Simulation summary

crystal; case; functional; remark; result
freestanding Hf0.5Zr0.5O2 membrane with (011) faces and 8 cation layers, derived from the polar oIII polymorph (Pca2_1); polar axis c, Hf and Zr in alternate planes, at +1.5% biaxial strain, with 1 × (OH⁻ added on the positive face and H⁺ added on the negative face) per 39 Å² cell; r2SCAN+rVV10; not checked against measurements; "E_surf (mean of both faces, relative to the equally strained crystal and free H2O at 0 K) 1.4 J/m^2; energy relative to the bulk monoclinic (P21/c) phase without strain and free H2O at 0 K 485.3 meV per cation; total energy of the uncleaved crystal at matching strain relative to that of undeformed monoclinic bulk (space group P21/c) 55.8 meV per cation"
a free-standing (-111) film of 10 cation layers cut from monoclinic (P21/c) ZrO2; bare; PBEsol on r2SCAN+rVV10 geometries; not checked against measurements; "E_surf (mean of both faces) 1.1 J/m^2; E_rel (reference: bulk monoclinic P21/c) 149.4 meV per cation; vacuum-level difference ΔE_vac between the two sides (absolute value) 0.00 eV"
freestanding HfO2 membrane with (110) faces and 8 cation layers, derived from the polar oIII polymorph (Pca2_1); polar axis along c, under +3% biaxial strain, clean surfaces; one-shot HSE06 on r2SCAN+rVV10 orbitals and geometries; not checked against measurements; "E_surf (mean of both faces, relative to the equally strained crystal) 1.5 J/m^2; E_rel (ref. bulk m-phase, P21/c, at zero strain) 601.5 meV per cation; total energy of the uncleaved crystal at matching strain relative to that of undeformed monoclinic bulk (space group P21/c) 143.8 meV per cation"